Computed values

Formula; Symmetry; Method; Valence-band spin-splitting energy [meV]; Linear spin-splitting coefficient for holes [eV Å]; Conduction-band spin splitting [meV]; Spin-splitting strength α in the conduction band [eV Å]
monoclinic SrZrO3; C2/m; r2SCAN+SOC; 0.00; 0.00; 0.00; 0.00